Simulation summary

Formula; Case; Theory; Share of electron resistivity from LA and TA phonon scattering (nearest 5%) [%]; Electron density-of-states effective mass (HSE06) [m0]
chalcopyrite MgGeAs2; carriers: electrons; PBEsol, with HSE06's band energies; 5; 0.11